DFT results

Q: What does HSE give for a Mn-for-Ga substitution in wurtzite GaN (P6_3mc, no. 186) (charge 0, spin 2, about C3v symmetry, nucleus: Mn with 4 N at 1.91 to 2.01 Å, part of the defect and with the most spin) (remark: not checked against measurements)?
A: The quadrupole coupling eQVzz/h of ⁵⁵Mn is 109 MHz and the field-gradient asymmetry η is 0.00.

Task: estimate the PBEsol on HSE06 geometries result for a Mn-for-Hf substitution in monoclinic HfO2 (charge -2, spin 5/2, about C1 symmetry, nucleus: Mn with 7 O at 2.09 to 2.44 Å, part of the defect and with the most spin) (remark: not checked against measurements).
Answer: quadrupole coupling eQVzz/h of ⁵⁵Mn 15.9 MHz

Q: What does DD-PBE0 on HSE06 geometries give for a Mn-for-Si substitution in 4H-SiC (P6_3mc, no. 186) (4H polytype, charge -2, spin 5/2, on the hexagonal site of Si, about C3v symmetry, nucleus: Mn with 4 C at 2.06 to 2.07 Å, part of the defect and with the most spin) (remark: not checked against measurements)?
A: The quadrupole coupling eQVzz/h of ⁵⁵Mn is 2.88 MHz.

Q: What does DD-PBE0 on HSE06 geometries give for Mn on Si's site in β-Si3N4 (P63/m) (charge -2, spin 5/2, about Cs symmetry, nucleus: Mn with 4 N at 1.97 to 1.99 Å, part of the defect and with the most spin) (remark: not checked against measurements)?
A: The quadrupole coupling eQVzz/h of ⁵⁵Mn is 13.2 MHz.

Task: estimate the r2SCAN on HSE06 geometries result for Mn in an interstitial position in diamond cubic Si (Fd-3m, no. 227) (charge +1, spin 2, about C3v symmetry, nucleus: Mn with 10 Si at 2.40 to 2.78 Å, part of the defect and with the most spin) (remark: not checked against measurements).
Answer: quadrupole coupling eQVzz/h of ⁵⁵Mn -39.1 MHz